{"formula": "CuLaCa2(110)", "sg": "No. 99", "case": "7.6 Å film", "xc": "PBEsol", "surface energy [J/m2]": 0.7}
{"formula": "Nb3Zr3C2N4", "sg": "No. 99", "case": "point defect Pb_Nb (site 1 of 3), 1 in 12", "xc": "SOGGA", "density of states within about 0.4 eV of the Fermi level [states/eV per atom]": 0.340}